Computed values

## ordered Mg0.5Zn0.5Br1.5Cl0.5 (P-1)
PET-OMat-S+D3(BJ) (machine-learned potential) results
B0: 23 GPa

## ordered GaAs0.2Sb0.8 (Imm2)
SevenNet-0 (machine-learned potential) results
heat of formation: -0.17 eV per atom